Simulation summary

PBEsol+SOC run on La2Ga2In2O (space group I4/mmm, No. 139) finished: computed VBM–CBM gap = 0.0 eV